Computed values

* Si in Fd-3m, Mo on Si's site at the perfect 60° dislocation, Burgers vector 1/2⟨110⟩, line along ⟨110⟩, glide plane (111), core structure: glide set, with a 5/7 ring and its core atoms paired along the line, one defect per 15.4 Å of line: r2SCAN (remark: this method missed its lab check) binding energy to the dislocation (positive if they attract, Fermi level 0.21 eV above the valence band) 1.07 eV, binding energy to the dislocation (positive if they attract, Fermi level 0.34 eV above the valence band) 0.98 eV